Simulation summary

GW (G0W0@r2SCAN) gives the (1 1 0) surface plane of Rb$_2$TeO$_2$F$_4$ in C2/m (film thickness 10.4 Å) (remark: doubtful) a theoretical band gap of 7.45 eV.

DFT (r2SCAN) gives chlorine at the sulfur position in Ti$_3$S in Cmcm (substitution level 1/6) a lattice constant a of 3.338 Å, a lattice constant b of 9.338 Å, a lattice constant c of 7.715 Å, a mean distance from the doped site to its 9 nearest neighbours of 2.565 Å and a change in volume per atom of 0.182 %.

DFT (r2SCAN) predicts that Cs$_2$RbI$_3$Br$_6$ in C2/m has an electron effective mass of 0.91 m_e.

PBEsol+DMFT gives a (110) surface slab of LaCoPdP$_2$ (~8 Å thick ({100} of the parent tetragonal lattice)) a largest lasting moment of a d shell in the paramagnet of 0.301 μB, a largest instantaneous moment of a d shell of 1.448 μB and a mass enhancement of the quasiparticles of 1.206.

DFT-PBEsol gives the (0 0 1) surface plane of HfSnO$_4$ in P2/c (film thickness 10.5 Å) an ionization potential of 6.79 eV.

DFT (r2SCAN) predicts that Nb substituting for Ta in Zr2TaMoC4 in P1 (1 in 4) (remark: doubtful: the cells may differ in a second way, such as a distortion that only some of them made, so their differences needn't come from the stated change) has a lattice constant a of 3.227 Å, a lattice constant b of 5.565 Å, a lattice constant c of 5.581 Å, a mean distance from the doped site to its 6 nearest neighbours of 2.260 Å and a change in volume per atom of 0.256 %.

DFT (r2SCAN) gives Sb substituting for As (3-fold site) in Ba2SrIn2As4 in P-1 (1 in 16) a substitution energy of 0.34 eV.

hybrid DFT (HSE06) gives the (110) surface of MgYNiCu in F-43m (9.2 Å film) a theoretical band gap of 0.00 eV.

DFT (r2SCAN) gives gallium at the zinc position in Pd$_2$AgZn in P4/mmm (12.5% Ga doping) a lattice constant a of 2.954 Å, a lattice constant c of 6.875 Å, a mean distance from the doped site to its 8 nearest neighbours of 2.570 Å and a change in volume per atom of 0.136 %.

DFT-PBEsol predicts that FeMn$_2$S$_4$ in Cm (remark: doubtful: the average over energy may be far from the value at the Fermi level itself, and can even change the other way) has a density of states within about 0.4 eV of the Fermi level of 0.709 states/eV per atom.

hybrid DFT (HSE06) gives Co2InAg3Cu4 in Amm2 a theoretical band gap of 0.00 eV.

DFT (LDA) gives P substituting for S in Ti2S3 in R-3 (1 in 18) a density of states within about 0.4 eV of the Fermi level of 0.639 states/eV per atom.

DFT (r2SCAN) gives bromine at the sulfur position (site 2 of 2) in MgCd$_2$S$_3$ in Immm (substitution level 1/15) a substitution energy of 0.42 eV.

DFT (r2SCAN) predicts that a neutral vanadium antisite on the lanthanum site in MgLa$_2$VO$_6$ in R$\bar{3}$ (30-site supercell) has a net spin moment of the cell of 5 μB and a largest spin moment on one atom of 1.764 μB.

SOGGA predicts that a sheet of CrMn3Te8 in R-3m (2 layers) has a density of states within about 0.2 eV of the Fermi level of 0.403 states/eV per atom, a spin polarisation near the Fermi level of 37.11 % and a largest spin moment on one atom of 3.193 μB.

DFT-PBEsol gives the (1 0 0) surface plane of LaFeIrSi$_2$ in I$\bar{4}$m2 (film thickness 12.2 Å) a work function of 4.03 eV.

r2SCAN+D3(BJ)-ATM predicts that Sr$_3$AgIn in Cmcm has a volume of 35.7 Å³/atom.

DFT (r2SCAN) predicts that the (1 0 0) surface plane of CaGe$_3$ in I4/mmm (film thickness 7.6 Å) has a density of states within about 0.2 eV of the Fermi level of 0.384 states/eV per atom.

hybrid DFT (HSE06) predicts that antimony at the phosphorus position in LiAuP$_2$ in C2/m (5% Sb doping) has a theoretical widest gap near the Fermi level of 0.752 eV and a theoretical gap between filled and empty levels of 0.752 eV.

MACE-MPA-0 (machine-learned potential) gives the neutral lead self-interstitial in PtPbAsO$_6$ in P312 (27 atoms per supercell, pure elements as reference) a formation energy of 0.01 eV.

PET-MAD-S 1.6 (machine-learned potential) predicts that RbLi2F3(100) surface in I4/mmm (7.7 Å slab) has a surface energy of 0.51 J/m2.

PET-OMat-S (machine-learned potential) predicts that scandium at the tantalum position in cubic Laves phase TaCr$_2$ (substitution level 1/8) has a substitution energy of 0.49 eV.

hybrid DFT (HSE06) predicts that BeCdZnTe$_3$ in P3m1 has a lattice constant a of 4.307 Å and a lattice constant c of 10.72 Å.

DFT (r2SCAN) predicts that the (1 0 0) surface plane of Ta$_3$Mo in Pmma (film thickness 6.9 Å) has a work function of 4.81 eV.

SevenNet-l3i5 (machine-learned potential) predicts that Ni$_2$CuAl in I$\bar{4}$m2 has a lowest optical phonon at the zone centre (negative if imaginary) of 166.8 cm⁻¹.

DFT (r2SCAN) gives the (11$\bar{2}$0) surface plane of Au$_3$Sb$_2$ in R$\bar{3}$m (film thickness 5.9 Å) a surface energy of 0.67 J/m2.

r2SCAN+rVV10 predicts that cobalt at the titanium position in TiGaF$_6$ in R$\bar{3}$ (substitution level 1/4) has a density of states within about 0.4 eV of the Fermi level of 0.165 states/eV per atom, a spin polarisation near the Fermi level of 63.79 %, a net spin moment of the cell of 5 μB and a largest spin moment on one atom of 2.708 μB.

hybrid DFT (HSE06) predicts that Mg$_2$Cd$_2$Se$_3$Te in Cm has a theoretical widest gap near the Fermi level of 1.931 eV and a theoretical gap between filled and empty levels of 1.931 eV.

DFT-PBEsol predicts that a neutral As-on-Nb antisite (site 3 of 5) in TaNb7AsP7 in P2 (32-atom cell) has a density of states within about 0.4 eV of the Fermi level of 0.353 states/eV per atom.

N12-SX gives SnGe2Se2Te in Cmc21 a theoretical smallest direct gap of 1.126 eV.

DFT (r2SCAN) gives Pd substituting for Ni (site 3 of 3) in WNi7 in P-6m2 (1 in 21) a lattice constant a of 5.032 Å, a lattice constant c of 4.096 Å, a mean distance from the doped site to its 12 nearest neighbours of 2.563 Å and a change in volume per atom of 1.832 %.

HSEsol gives BaSrTaNbO6 in F-43m a theoretical band gap of 0.00 eV.